First-principles data

In2AlGaP4 (space group Cm) by PW91 (remark: doubtful: it includes the strain energy of another functional's geometry) → energy relative to the composition-weighted average of InGaP2 and InAlP2 in their Cm forms 0.790 meV/atom